Task: estimate the HSE result for orthorhombic ordered Cs₀.₂₅Rb₀.₅K₀.₂₅H in Cmmm, orthorhombic (remark: without LO-TO splitting).
Answer: highest-frequency Γ mode without LO–TO splitting 738 cm^-1

Q: What does HISS+SOC give for YAlWO6 in P312?
A: The calculated direct band gap is 5.477 eV.

Q: What does HSE give for Ag2GaAlO4 in P-3m1?
A: The calculated band gap is 2.44 eV.

Task: estimate the HSE result for rhombohedral InScS$_2$ in R3m, no. 160 ((0001)-plane biaxial strain: -3.6%).
Answer: out-of-plane strain ε$_⊥$ for the (0001) orientation 1.547 %